## Al2SnO4 in Ama2, gap: HSE06, wavelength: 589, thickness: 500
r²SCAN with independent particles and HSE06's gap, at long wavelengths results
static refractive index in the independent-particle approximation: 1.847
zero-frequency birefringence at the independent-particle level: 0.087